[r2SCAN+rVV10] tetragonal BaCdBi2 (I4/mmm), (118) slab: WF = 3.5 eV
[r2SCAN+rVV10] InAs (Pnnm): calculated VBM–CBM gap = 0.5 eV; vs lab value: InAs (phase not stated): band gap = 0.36 eV (direct, approximate value)